Calculated properties

1. 2H-WSe₂ (space group P63/mmc) doped with 2.0×10²¹ cm⁻³ bromine occupying 6.25% of the selenium sites, bulk layered compound, periodic impurities in the neutral charge state, lattice vectors from r2SCAN+rVV10 before doping, SOC off: HSE06 on r2SCAN+rVV10 geometries (remark: this method missed its lab check) cc component of the optical mass tensor for undoped host bands rigidly filled to the same electron density 0.566 m₀, optical effective mass perpendicular to the c axis (undoped host, rigid bands, same electron concentration) 0.591 m₀
2. chlorine-doped TiO₂ in the anatase (I41/amd) structure (Cl on 0.781% of O sites, 4.6×10²⁰ Cl atoms per cm³), neutral dopant array, unrelaxed cell (undoped r2SCAN lattice), site symmetry m, SOC off: r2SCAN meta-GGA (remark: the same calculation in HSE06 missed its lab check; another form is close in energy, and other methods may prefer it) cc component of the optical mass tensor for undoped host bands rigidly filled to the same electron density 5.09 m₀, optical effective mass perpendicular to the c axis (undoped host, rigid bands, same electron concentration) 0.541 m₀
3. anatase TiO₂ (I41/amd) with H/(H+O) = 3.12% (1.8×10²¹ cm⁻³), neutral dopants in a periodic supercell, undoped r2SCAN lattice parameters, without SOC: r2SCAN meta-GGA (remark: the same calculation in HSE06 missed its lab check) cc component of the optical mass tensor for undoped host bands rigidly filled to the same electron density 13.7 m₀, optical effective mass perpendicular to the c axis (undoped host, rigid bands, same electron concentration) 0.760 m₀